Calculated properties

We ran r2SCAN meta-GGA on Co3Au2Ga8 (space group Cmmm) and found that its mean Bader basin volume (Co) is 12.8 Å³, its mean Bader basin volume (Au) is 24.2 Å³ and its mean Bader basin volume (Ga) is 14.3 Å³.
We ran r2SCAN meta-GGA on Cu₃LaY (space group Cmcm, orthorhombic) and found that its elastic constant (C11) is 80.7 GPa, its elastic constant (C12) is 56.2 GPa, its elastic constant (C13) is 54.2 GPa, its elastic constant (C22) is 93.1 GPa, its elastic constant (C23) is 78.7 GPa and its elastic constant (C33) is 97.2 GPa.